compound, symmetry, case, functional, remark, result
stillwellite-type lead borophosphate, -, "neutral vacancy on the oxygen sublattice (V_O) (next to 1 P), 24 atoms per supercell", HSE06 hybrid DFT, -, "avg. 1NN radial relaxation around the defect (+ outward, − inward) -0.166 Å; maximum host-atom displacement 0.348 Å"
La2ScPt4Ga3, P-4m2, "neutral antisite gallium on the platinum sublattice (Ga_Pt) (site 2 of 3), 30 atoms per supercell", r2SCAN meta-GGA, -, "avg. 1NN radial relaxation around the defect (+ outward, − inward) 0.009 Å; maximum host-atom displacement 0.048 Å"
ordered Ga0.5Al0.5P0.5As0.5, P3m1, "neutral antisite arsenic on the aluminum sublattice (As_Al), 36 atoms per supercell", r2SCAN meta-GGA, -, "avg. 1NN radial relaxation around the defect (+ outward, − inward) 0.131 Å; maximum host-atom displacement 0.160 Å"
PtSiSb, Pbca, "neutral vacancy on the silicon sublattice (V_Si), 24 atoms per supercell", r2SCAN meta-GGA, -, "avg. 1NN radial relaxation around the defect (+ outward, − inward) 0.011 Å; maximum host-atom displacement 0.452 Å"
Ti2NbPd, P4/mmm, "neutral antisite niobium on the titanium sublattice (Nb_Ti), 32 atoms per supercell", r2SCAN meta-GGA, -, "avg. 1NN radial relaxation around the defect (+ outward, − inward) 0.020 Å; maximum host-atom displacement 0.025 Å"
LaGa3Al, I4mm, "neutral antisite lanthanum on the aluminum sublattice (La_Al), 25 atoms per supercell", r2SCAN meta-GGA, -, "avg. 1NN radial relaxation around the defect (+ outward, − inward) 0.303 Å; maximum host-atom displacement 0.558 Å"
RbAg3Te2, P-3m1, "neutral Te-on-Ag antisite, 36-atom cell", r2SCAN meta-GGA, -, "avg. 1NN radial relaxation around the defect (+ outward, − inward) 0.155 Å; maximum host-atom displacement 0.447 Å"
ordered NbAs0.125P0.875, P1, "neutral vacancy on the niobium sublattice (V_Nb) (site 1 of 5), 32 atoms per supercell", r2SCAN meta-GGA, -, "avg. 1NN radial relaxation around the defect (+ outward, − inward) -0.009 Å; maximum host-atom displacement 0.139 Å"
ordered LaAgSi0.5Sn0.5, P3m1, "neutral vacancy on the silicon sublattice (V_Si), 24 atoms per supercell", DFT (PBEsol), -, "avg. 1NN radial relaxation around the defect (+ outward, − inward) 0.069 Å; maximum host-atom displacement 0.910 Å"
LaIrRhSnP, P4/nmm, "neutral vacancy on the lanthanum sublattice (V_La), 30 atoms per supercell", r2SCAN meta-GGA, -, "avg. 1NN radial relaxation around the defect (+ outward, − inward) -0.020 Å; maximum host-atom displacement 0.057 Å"
VRu2Ga, Fm-3m, "neutral Ru-on-Ga antisite, 32-atom cell", r2SCAN meta-GGA, -, "avg. 1NN radial relaxation around the defect (+ outward, − inward) 0.026 Å; maximum host-atom displacement 0.043 Å"
CoPtGe2, P21/m, "neutral vacancy on the germanium sublattice (V_Ge) (6-fold site), 32 atoms per supercell", r2SCAN meta-GGA, -, "avg. 1NN radial relaxation around the defect (+ outward, − inward) 0.020 Å; maximum host-atom displacement 0.123 Å"
ordered Ga0.5Al1.5BP3, C2, "neutral vacancy on the aluminum sublattice (V_Al) (site 1 of 3), 36 atoms per supercell", r2SCAN meta-GGA, -, "avg. 1NN radial relaxation around the defect (+ outward, − inward) -0.207 Å; maximum host-atom displacement 0.409 Å"
Rh3Cu, C2/m, "neutral vacancy on the copper sublattice (V_Cu), 32 atoms per supercell", r2SCAN meta-GGA, -, "avg. 1NN radial relaxation around the defect (+ outward, − inward) -0.037 Å; maximum host-atom displacement 0.042 Å"
Ti3TaWC5, R3m, "neutral antisite tantalum on the titanium sublattice (Ta_Ti) (site 3 of 3), 40 atoms per supercell", r2SCAN meta-GGA, -, "avg. 1NN radial relaxation around the defect (+ outward, − inward) 0.018 Å; maximum host-atom displacement 0.118 Å"
In3Sn, P4/mmm, "neutral Sn vacancy, 32-atom cell", r2SCAN meta-GGA, -, "avg. 1NN radial relaxation around the defect (+ outward, − inward) -0.089 Å; maximum host-atom displacement 0.209 Å"
MgScPd6, P4/mmm, "neutral Mg-on-Pd antisite (next to 8 Pd and 4 Sc), 32-atom cell", r2SCAN meta-GGA, -, "avg. 1NN radial relaxation around the defect (+ outward, − inward) 0.009 Å; maximum host-atom displacement 0.137 Å"
HfNi4Al3, R-3m, "neutral antisite nickel on the hafnium sublattice (Ni_Hf), 32 atoms per supercell", r2SCAN meta-GGA, -, "avg. 1NN radial relaxation around the defect (+ outward, − inward) -0.073 Å; maximum host-atom displacement 0.102 Å"
NiAsO2, P1, "neutral vacancy on the oxygen sublattice (V_O) (site 2 of 4), 32 atoms per supercell", r2SCAN meta-GGA, not the ground state; doubtful: the result may have an error that comes from the set-up or the analysis, "avg. 1NN radial relaxation around the defect (+ outward, − inward) -0.237 Å"
WFeIr2, P4/mmm, "neutral vacancy on the tungsten sublattice (V_W), 32 atoms per supercell", DFT (PBEsol), -, "avg. 1NN radial relaxation around the defect (+ outward, − inward) -0.014 Å; maximum host-atom displacement 0.092 Å"
HfMnIr2, Pmmm, "neutral antisite iridium on the manganese sublattice (Ir_Mn), 32 atoms per supercell", r2SCAN meta-GGA, -, "avg. 1NN radial relaxation around the defect (+ outward, − inward) -0.010 Å; maximum host-atom displacement 0.122 Å"
ScPdZn4, F-43m, "neutral vacancy on the zinc sublattice (V_Zn), 24 atoms per supercell", r2SCAN meta-GGA, -, "avg. 1NN radial relaxation around the defect (+ outward, − inward) -0.150 Å; maximum host-atom displacement 0.182 Å"
SrBi2O6, P63/mcm, "neutral Bi vacancy, 36-atom cell", r2SCAN meta-GGA, -, "avg. 1NN radial relaxation around the defect (+ outward, − inward) 0.292 Å; maximum host-atom displacement 0.371 Å"
Pb3CdSn2S6, P-1, "neutral Pb vacancy (site 2 of 2), 36-atom cell", DFT (PBEsol), -, "avg. 1NN radial relaxation around the defect (+ outward, − inward) 0.163 Å; maximum host-atom displacement 0.606 Å"